First-principles data

With hybrid DFT (HSE06), we obtain for Ga on Hf's site near the interface of amorphous HfO2 on amorphous InGaZn4O7 (1.0 Å into the amorphous HfO2 from interface 1, at a site bonded to 7 O) (remark: one site in one model; a metastable level; the glass itself may hold the carrier; this method missed its lab check) a trap energy ET − EV for the 0/-1 transition, with respect to the a-InGaZn4O7 valence band of 0.53 eV, a (0/-1) charge transition level below the CBM of amorphous InGaZn4O7 of 1.94 eV, a trap energy ET − EV for the 0/-1 transition, with respect to the a-HfO2 valence band of 0.26 eV and a (0/-1) charge transition level below the CBM of amorphous HfO2 of 5.29 eV.